With RPBE on rescaled r²SCAN geometries, we obtain for brittle cleavage parallel to the (001) crystallographic plane of titanium trialuminide (I4/mmm, #139) (tI8 D0₂₂, separation between atomic planes 2.14 Å apart, Al-only surface opposite a mixed Ti+Al surface) (remark: not checked against measurements) a Griffith work of fracture after relaxation in a 1×1 in-plane cell (both fracture surfaces together) of 3.36 J/m2.
Calculations on cleavage on the (10-10) plane of SiO2 (P3121) (α-quartz structure, a corrugated cut whose sides interlock by 1.15 Å, with O outermost on both sides, reconstructed in a cell of 7.31 × 7.31 Å at 96°) with HSE06 on r²SCAN geometries (remark: not checked against measurements; the slab may have begun to change phase, so it may depend on the thickness; may depend on the slab's thickness) yield a relaxed work of separation W_sep for the lowest-energy structure found with r2SCAN (both surfaces combined) of 1.788 J/m2.
Calculations on decohesion at a (0001) layer of tin atoms substituting for ruthenium in ruthenium (P63/mmc, #194) (Γ_Sn = 3.95 nm⁻² (1 per 4 primitive 2D cells), cell charge q = 0, cleaved between atomic planes spaced by 2.13 Å) with r2SCAN meta-GGA (remark: not checked against measurements; r2SCAN probably overstates the clean faces' magnetism) yield a Griffith work of fracture after relaxation (both fracture surfaces together) of 4.29 J/m2.
Calculations on cleavage on the (100) plane of PdSi (Pnma) (MnP-type structure, axes b < a < c, a corrugated cut whose sides interlock by 0.03 Å, with Pd outermost on both sides, reconstructed in a cell of 6.13 × 6.91 Å) with RPBE on rescaled r²SCAN geometries (remark: not checked against measurements) yield a relaxed work of separation W_sep for the lowest-energy structure found with r2SCAN (both surfaces combined) of 2.41 J/m2.
With RPBE on rescaled r²SCAN geometries, we obtain for brittle cleavage parallel to the (100) crystallographic plane of vanadium (Im-3m, #229) (cut across the 1.49 Å interlayer gap) (remark: not checked against measurements; may be of another magnetic state) a Griffith work of fracture after relaxation in a 1×1 in-plane cell (both fracture surfaces together) of 4.45 J/m2, an ideal work of separation W_sep to create two unrelaxed surfaces of 4.82 J/m2 and a peak cohesive stress in unrelaxed cleavage, approximated by the stress at r2SCAN's peak-stress opening of 24.8 GPa.
Calculations on decohesion at a (100) layer of lithium atoms substituting for molybdenum in molybdenum (Im-3m, #229) (Γ_Li = 2.52 nm⁻² (1 per 4 primitive 2D cells), cell charge q = 0, cleaved between atomic planes spaced by 1.58 Å) with r2SCAN meta-GGA (remark: not checked against measurements; r2SCAN probably overstates the clean faces' magnetism) yield a Griffith work of fracture after relaxation (both fracture surfaces together) of 5.77 J/m2.
Calculations on cleavage on the (110) plane of CuAl2 (I4/mcm) (C16 structure, cut between atomic planes 1.35 Å apart, with 1 Al per cell outermost on one side and 2 Al per cell on the other) with RPBE on rescaled r²SCAN geometries (remark: not checked against measurements) yield a Griffith work of fracture after relaxation in a 1×1 in-plane cell (both fracture surfaces together) of 1.999 J/m2, an ideal work of separation W_sep to create two unrelaxed surfaces of 2.09 J/m2 and a peak cohesive stress in unrelaxed cleavage, approximated by the stress at r2SCAN's peak-stress opening of 14.5 GPa.
Calculations on brittle cleavage parallel to the (0001) crystallographic plane of molybdenum phosphide (P-6m2, #187) (WC-type structure, cut between atomic planes 1.59 Å apart, with P outermost on one side and Mo on the other, reconstructed in a cell of 6.47 × 6.47 Å at 60°) with r²SCAN+rVV10 on r²SCAN geometries (remark: not checked against measurements) yield a relaxed work of separation W_sep for the lowest-energy structure found with r2SCAN (both surfaces combined) of 5.57 J/m2.
With r²SCAN+rVV10 on r²SCAN geometries, we obtain for cleavage through a sheet of Fe on Ir sites in the (111) plane of Ir (Fm-3m) (3.91 Fe per nm² or 1 per 4 primitive cells of the plane, neutral cell, cut between atomic planes 2.22 Å apart) (remark: not checked against measurements) a Griffith work of fracture after relaxation (both fracture surfaces together) of 5.94 J/m2.
Calculations on brittle cleavage parallel to the (111) crystallographic plane of lead sulfide (Fm-3m, #225) (cleaved between atomic layers 1.73 Å apart, one surface Pb-terminated and the other S-terminated) with r2SCAN meta-GGA (remark: not checked against measurements; may depend on the slab's thickness) yield a Griffith work of fracture after relaxation in a 1×1 in-plane cell (both fracture surfaces together) of 2.09 J/m2, an ideal work of separation W_sep to create two unrelaxed surfaces of 3.04 J/m2 and an unrelaxed cleavage energy per broken bond of 0.98 eV.
With r²SCAN+rVV10 on r²SCAN geometries, we obtain for cleavage on the (11-20) plane of Ni2Al3 (P-3m1) (D513 structure, cut between atomic planes 2.00 Å apart, with Ni and Al outermost on both sides) (remark: not checked against measurements) a Griffith work of fracture after relaxation in a 1×1 in-plane cell (both fracture surfaces together) of 4.19 J/m2, an ideal work of separation W_sep to create two unrelaxed surfaces of 4.27 J/m2 and a peak cohesive stress in unrelaxed cleavage, approximated by the stress at r2SCAN's peak-stress opening of 27.3 GPa.
With r²SCAN+rVV10 on r²SCAN geometries, we obtain for brittle cleavage parallel to the (111) crystallographic plane of hafnium carbide (Fm-3m, #225) (stepped cut, 6.56 Å × 6.56 Å cell with a cell angle of 60°) (remark: not checked against measurements; r2SCAN probably overstates the clean faces' magnetism; may depend on the slab's thickness) a relaxed work of separation W_sep for the lowest-energy structure found with r2SCAN (both surfaces combined) of 7.30 J/m2.
With PBEsol on rescaled r²SCAN geometries, we obtain for brittle cleavage parallel to the (110) crystallographic plane of cadmium sulfide (F-43m, #216) (cadmium and sulfur in the top layer of each fracture surface, split between planes spaced 2.08 Å apart) (remark: not checked against measurements) a Griffith work of fracture after relaxation in a 1×1 in-plane cell (both fracture surfaces together) of 0.865 J/m2, an ideal work of separation W_sep to create two unrelaxed surfaces of 1.41 J/m2 and a peak cohesive stress in unrelaxed cleavage, approximated by the stress at r2SCAN's peak-stress opening of 10.1 GPa.
Calculations on brittle cleavage parallel to the (111) crystallographic plane of aluminum nitride (F-43m, #216) (stepped cut, 6.18 Å × 6.18 Å cell with a cell angle of 60°) with HSE06 on r²SCAN geometries (remark: not checked against measurements; may depend on the slab's thickness) yield a relaxed work of separation W_sep for the lowest-energy structure found with r2SCAN (both surfaces combined) of 5.89 J/m2.
Calculations on cleavage on the (001) plane of TiGe2 (Fddd) (C54 structure, axes b < a < c, cut between atomic planes 2.19 Å apart, with Ti and Ge outermost on both sides, reconstructed in a cell of 5.04 × 8.63 Å) with r2SCAN meta-GGA (remark: not checked against measurements; the slab may have begun to change phase, so it may depend on the thickness) yield a relaxed work of separation W_sep for the lowest-energy structure found with r2SCAN (both surfaces combined) of 3.06 J/m2.
Calculations on decohesion at a (100) layer of antimony atoms substituting for iron in iron (Im-3m, #229) (Γ_Sb = 3.22 nm⁻² (1 per 4 primitive 2D cells), cell charge q = 0, cleaved between atomic planes spaced by 1.39 Å) with DFT (PBEsol) (remark: not checked against measurements) yield a Griffith work of fracture after relaxation (both fracture surfaces together) of 4.76 J/m2.
Calculations on brittle cleavage parallel to the (211) crystallographic plane of niobium (Im-3m, #229) (cut across the 1.35 Å interlayer gap) with RPBE on rescaled r²SCAN geometries (remark: not checked against measurements; may be of another magnetic state) yield a Griffith work of fracture after relaxation in a 1×1 in-plane cell (both fracture surfaces together) of 4.42 J/m2, an ideal work of separation W_sep to create two unrelaxed surfaces of 4.73 J/m2 and a peak cohesive stress in unrelaxed cleavage, approximated by the stress at r2SCAN's peak-stress opening of 24.8 GPa.
With PBEsol on rescaled r²SCAN geometries, we obtain for brittle cleavage parallel to the (210) crystallographic plane of zirconium nitride (Fm-3m, #225) (stepped cut, 4.59 × 10.25 Å cell) (remark: not checked against measurements; may be of another magnetic state) a relaxed work of separation W_sep for the lowest-energy structure found with r2SCAN (both surfaces combined) of 4.46 J/m2.
With r2SCAN meta-GGA, we obtain for cleavage on the (211) plane of NaCl (Fm-3m) (cut between atomic planes 1.14 Å apart, with Na and Cl outermost on both sides) (remark: not checked against measurements; may depend on the slab's thickness) a Griffith work of fracture after relaxation in a 1×1 in-plane cell (both fracture surfaces together) of 1.084 J/m2.
With rev-vdW-DF2 on rescaled r²SCAN+rVV10 geometries, we obtain for cleavage on the (0001) plane of MoSe2 (P63/mmc) (2H polytype, cut between atomic planes 3.24 Å apart, with Se outermost on both sides) (remark: not checked against measurements) a Griffith work of fracture after relaxation in a 1×1 in-plane cell (both fracture surfaces together) of 0.319 J/m2, an ideal work of separation W_sep to create two unrelaxed surfaces of 0.319 J/m2 and a peak traction for rigid separation, estimated at the r2SCAN+rVV10 peak opening of 1.48 GPa.
Calculations on brittle cleavage parallel to the (111) crystallographic plane of niobium carbide (Fm-3m, #225) (cleaved between atomic layers 1.29 Å apart, one surface C-terminated and the other Nb-terminated) with RPBE on rescaled r²SCAN geometries (remark: not checked against measurements; may be of another magnetic state; may depend on the slab's thickness) yield a Griffith work of fracture after relaxation in a 1×1 in-plane cell (both fracture surfaces together) of 7.51 J/m2.
Calculations on cleavage on the (101) plane of BaTiO3 (P4mm) (tetragonal perovskite structure, cut between atomic planes 0.05 Å apart, with O outermost on both sides) with r2SCAN meta-GGA (remark: not checked against measurements; in r2SCAN the structure is unstable, or nearly so, even before it's strained; may depend on the slab's thickness) yield a Griffith work of fracture after relaxation in a 1×1 in-plane cell (both fracture surfaces together) of 2.58 J/m2, an ideal work of separation W_sep to create two unrelaxed surfaces of 4.09 J/m2 and an unrelaxed cleavage energy per broken bond of 0.97 eV.